r2SCAN run on ZrNbZn in I4mm, No. 107 finished: ρ = 7.580 g cm⁻³, mean nearest-neighbor separation = 2.861 Å, lattice parameter a = 2.899 Å, length of lattice vector c = 13.01 Å, mean Nb-site bond distance (CN = 13) = 3.052 Å
r2SCAN run on Cd3Mg3S5Te in P3m1 finished: ρ = 3.792 g cm⁻³, mean nearest-neighbor separation = 2.510 Å, lattice parameter a = 4.162 Å, length of lattice vector c = 20.38 Å, mean Mg-site bond distance (CN = 4) = 2.490 Å